DFT results

lithium niobite(10-10) surface [P63/mmc, hexagonal], outermost layer Nb (out of NbO2), subsurface 2 O (out of NbO2) and 2 Li by r²SCAN => surface energy 1.87 J/m2
orthorhombic tricopper germanide(010) surface, outermost layer half a layer of CuGe, subsurface 2 Cu by r²SCAN => surface energy 1.26 J/m2
ferrous aluminate(110) surface [I41/amd, tetragonal], outermost layer half a layer of Fe, subsurface 2 O by r2SCAN+U => surface energy 1.54 J/m2
SrMnF6 [R-3m], (10-10) surface, ending in F over 2 F and SrMn by r2SCAN+U => surface energy 0.34 J/m2
Ta3LaO9(100) surface [Pnma, orthorhombic], outermost layer Ta2O3, subsurface O by r²SCAN => surface energy 1.36 J/m2
LaNiBN [P4/nmm], (001) surface, ending in N over La by r²SCAN => surface energy 0.97 J/m2
inverse trirutile WV2O6(110) surface, outermost layer 3 O, subsurface V4W2O6 by r2SCAN+U => surface energy 1.02 J/m2
Zn2SnSiAs4 [I-42m], (101) surface, ending in half a plane of Sn over As by r²SCAN => surface energy 0.84 J/m2
silicon ditelluride(100) surface [Ibam, orthorhombic], outermost layer Te, subsurface Si by r2SCAN+rVV10 => surface energy 0.16 J/m2
TaEuBa2O6(11-20) surface [R-3, rhombohedral], outermost layer half a layer of O, subsurface O by r²SCAN => surface energy 1.08 J/m2
SrP15(1-10) surface [P-1, triclinic], outermost layer half a layer of Sr, subsurface P by r2SCAN+rVV10 => surface energy 0.38 J/m2
ZrY5N6(10-1) surface [C2/m, monoclinic], outermost layer N, subsurface Y5ZrN4 by r²SCAN => surface energy 1.21 J/m2
Al2BaSi2(001) surface [Cmcm, orthorhombic], outermost layer half a layer of Ba, subsurface Si by r²SCAN => surface energy 0.90 J/m2
Ti3O [P-31c], (11-22) surface, ending in 3 Ti over 2 O by r²SCAN => surface energy 1.96 J/m2
InCu2Gd2(201) surface [P4/mbm, tetragonal], outermost layer Cu, subsurface Gd by r²SCAN => surface energy 1.09 J/m2
Ti3P(001) surface [P42/n, tetragonal], outermost layer Ti (out of TiP), subsurface P (out of TiP) and Ti by r²SCAN => surface energy 2.15 J/m2